Computed values

crystal	space group	system	theory	remark	result
O vacancy near the interface of SiO2 on Si3N4 (model 2)	-	5.4 Å from interface 1 in a-SiO2, coordinated by 2 Si, E_F at the a-Si3N4 VBM, chemical potential referenced to O2 molecules	HISS	one site in one model; not checked against measurements	E_form(q = 0) 5.60 eV
galena (PbS)	Fm-3m	interstitial Cr	HSE06	a lower state may be missing; spin-orbit coupling matters here, and is left out; less sure for a partly filled d or f shell; this method missed its lab check	(+2/+1) thermodynamic transition level above the valence band edge 0.39 eV; (+2/+1) thermodynamic transition level below the conduction band edge 0.42 eV
rearranged form of amorphous Si3N4 with F and NH	-	one impact of a neutral 25 eV H atom, incident along the normal, on a line that passes 1.77 Å from H 0.7 Å above the top and 1.30 Å from N at the top, slab at 0 K, depths below the host's highest atom, negative above it	r2SCAN molecular dynamics	the total energy wasn't well conserved; one trajectory, not a mean; a learned potential made the glass	slab kinetic energy at 5.7 fs 0.34 eV; slab kinetic energy at 6.2 fs 0.76 eV; slab kinetic energy at 18 fs 0.68 eV; slab kinetic energy at 31 fs 0.99 eV; slab kinetic energy at 44.4 fs 1.80 eV; slab kinetic energy at 58.4 fs 3.25 eV
CHC on Rh(111) with 4.0 preadsorbed C atoms per nm²	-	slab cell with a surface area of 1.01 nm²	rev-vdW-DF2	this method missed its lab check on clean surfaces	ΔE_f [CH4(g)/H2(g) reference] 2.96 eV; ΔE_ads relative to the clean surface (positive = weaker adsorption) 0.52 eV
polar orthorhombic (Pca21) HfO2 with Sc on 6.25% of the cation sites and compensating vacancies on 1.56% of the O sites	-	(111) film at 0% biaxial strain, one quasi-random Hf30Sc2O63 cell, uniform polarization reversal through the tetragonal structure	r2SCAN+rVV10	not checked against measurements	switching barrier E_b 67.5 meV per formula unit; end-point energy difference of the switching path (final minus initial) at fixed dopant arrangement 5.8 meV per formula unit; switched charge density along c divided by two (P_s) 50.3 μC/cm²; P_s (⊥ film plane) 29.3 μC/cm²
In/Y co-substituted AlN in the layered hexagonal phase, kept flat, with cation-site fractions of 4.17% and 4.17%, respectively	-	σ = 0, single SQS configuration, Al44In2Y2N48	LDA	not checked against measurements	relative energy with respect to the wurtzite phase 201.4 meV per formula unit
Ni4 adsorbed on clean wurtzite ZnO(10-10)	-	unreacted adsorbed state	PBEsol	the same calculation in r2SCAN+rVV10 missed its lab check; the flat form isn't level	heaped or upright form energy, taken relative to the flat-lying form 0.06 eV
Ge on Ga's site with added H near the interface of Al2O3 on cation-terminated In0.5Ga0.5As(001)	-	3.6 Å below interface 1 on the In0.5Ga0.5As side, top Al2O3/cation-terminated In0.5Ga0.5As(001) interface	r2SCAN	one site in one model; the passivant doesn't stay bonded at the defect; includes a wider rearrangement of the stack; not checked against measurements	E_b vs. free H atom (E_F = E_V of In0.5Ga0.5As, positive when bound) 1.72 eV; E_bind(H) (isolated-atom reference, exothermic positive, E_F at midgap of In0.5Ga0.5As) 1.63 eV; hydrogen binding energy referenced to the isolated atom in the n-type limit (Fermi energy at the CBM of In0.5Ga0.5As, positive if favorable) 1.53 eV